Within rev-vdW-DF2, MoO2(CH3)Br* dissociation into MoO2Br* and CH3* on Mo(321) (remark: further bonds break past the saddle) is found to have a Mo-C distance in the transition state (breaking bond) of 2.74 Å, a magnitude of the transition state's imaginary frequency (rigid slab) of 120 cm-1, a net Bader charge on the adsorbate in the transition state of -2.13 e and a zero-point correction to the forward barrier of -0.01 eV.